| Compound | Space group | Method | Result |
|---|---|---|---|
| monoclinic Ti3Co2Pd2As4 | Pm | DFT (r2SCAN) | average QTAIM charge of Ti 1.46 e; average QTAIM charge of Co -0.16 e; average QTAIM charge of Pd -0.48 e; average QTAIM charge of As -0.78 e |
| trigonal FeCo5 | P-3m1 | DFT (r2SCAN) | average QTAIM charge of Fe 0.26 e; average QTAIM charge of Co -0.05 e |
| YNiPdGe2 | I-4m2 | DFT (r2SCAN) | average QTAIM charge of Y 1.76 e; average QTAIM charge of Ni -0.26 e; average QTAIM charge of Pd -0.75 e; average QTAIM charge of Ge -0.38 e |
| La2Ag3InAl4 | P-4m2 | DFT (r2SCAN) | average QTAIM charge of La 1.48 e; average QTAIM charge of Ag -1.80 e; average QTAIM charge of In -0.85 e; average QTAIM charge of Al 0.82 e |
| monoclinic Tl3Cd2PaSe6 | C2/m | r2SCAN+rVV10 | average QTAIM charge of Tl 0.55 e; average QTAIM charge of Cd 0.89 e; average QTAIM charge of Pa 2.17 e; average QTAIM charge of Se -0.94 e |
| cubic Mg3Ti2Al18 | Fd-3m | DFT (r2SCAN) | average QTAIM charge of Mg 1.51 e; average QTAIM charge of Ti 0.75 e; average QTAIM charge of Al -0.34 e |
| triclinic VAu3Al | P-1 | DFT (r2SCAN) | average QTAIM charge of V 1.10 e; average QTAIM charge of Au -1.02 e; average QTAIM charge of Al 1.97 e |
| monoclinic C11H15N5O6 | P21 | r2SCAN+rVV10 | average QTAIM charge of C 0.59 e; average QTAIM charge of H 0.28 e; average QTAIM charge of O -0.97 e; average QTAIM charge of N -0.99 e |
| orthorhombic Ca7RhN6 | Ibam | DFT (r2SCAN) | average QTAIM charge of Ca 1.40 e; average QTAIM charge of Rh 0.67 e; average QTAIM charge of N -1.74 e |
| Pb2PtF8 | C2/m | DFT (r2SCAN) | average QTAIM charge of Pb 1.67 e; average QTAIM charge of Pt 2.04 e; average QTAIM charge of F -0.67 e |
| monoclinic LiBS2O8 | Pc | DFT (r2SCAN) | average QTAIM charge of Li 0.92 e; average QTAIM charge of B 2.46 e; average QTAIM charge of S 4.10 e; average QTAIM charge of O -1.45 e |
| rhombohedral Y5S4 | R-3m | DFT (r2SCAN) | average QTAIM charge of Y 1.39 e; average QTAIM charge of S -1.74 e |
| orthorhombic LaAg7Al5 | Imm2 | DFT (r2SCAN) | average QTAIM charge of La 1.48 e; average QTAIM charge of Ag -0.71 e; average QTAIM charge of Al 0.69 e |
| monoclinic BiNiIn2S6 | P21/m | r2SCAN+rVV10 | average QTAIM charge of Bi 1.35 e; average QTAIM charge of Ni 0.75 e; average QTAIM charge of In 1.43 e; average QTAIM charge of S -0.83 e |
| monoclinic RbAuBr4 | P21/c | r2SCAN+rVV10 | average QTAIM charge of Rb 0.86 e; average QTAIM charge of Au 0.52 e; average QTAIM charge of Br -0.35 e |
| monoclinic YbSiF7 | P21 | DFT (r2SCAN) | average QTAIM charge of Yb 2.42 e; average QTAIM charge of Si 3.43 e; average QTAIM charge of F -0.84 e |
| Mg5Ag2In4 | Pbam | DFT (r2SCAN) | average QTAIM charge of Mg 1.51 e; average QTAIM charge of Ag -1.57 e; average QTAIM charge of In -1.10 e |
| monoclinic Rb2BiCu3F12 | C2/m | r2SCAN+U | average QTAIM charge of Rb 0.92 e; average QTAIM charge of Bi 2.29 e; average QTAIM charge of Cu 1.54 e; average QTAIM charge of F -0.73 e |
| monoclinic RbAg2PSe2S2 | C2 | r2SCAN+rVV10 | average QTAIM charge of Rb 0.81 e; average QTAIM charge of Ag 0.37 e; average QTAIM charge of P 1.02 e; average QTAIM charge of Se -0.50 e; average QTAIM charge of S -0.78 e |
| monoclinic C11H14N2O4S | P21 | r2SCAN+rVV10 | average QTAIM charge of C 0.27 e; average QTAIM charge of H 0.14 e; average QTAIM charge of O -1.31 e; average QTAIM charge of N -1.41 e; average QTAIM charge of S 3.16 e |
| FrSb(PO4)2 | P-3 | DFT (r2SCAN) | average QTAIM charge of Fr 0.94 e; average QTAIM charge of Sb 3.27 e; average QTAIM charge of P 3.88 e; average QTAIM charge of O -1.50 e |
| orthorhombic LaCo2Si4 | Pnma | DFT (r2SCAN) | average QTAIM charge of La 1.46 e; average QTAIM charge of Co -0.85 e; average QTAIM charge of Si 0.06 e |
| tetragonal YTa2Ru2 | I4/mmm | DFT (r2SCAN) | average QTAIM charge of Y 1.73 e; average QTAIM charge of Ta 0.91 e; average QTAIM charge of Ru -1.77 e |
| La10Sn3Bi3 | P-62m | DFT (r2SCAN) | average QTAIM charge of La 1.10 e; average QTAIM charge of Sn -1.96 e; average QTAIM charge of Bi -1.73 e |